Simulation summary

formula, space group, system, method, remark, defect formation enthalpy ΔHf [eV]
NaBiZr2O6, C2/m, "neutral vacancy on the zirconium sublattice, 30-atom cell, from the pure elements", AM05, doubtful: it includes the strain energy of another functional's geometry, 10.8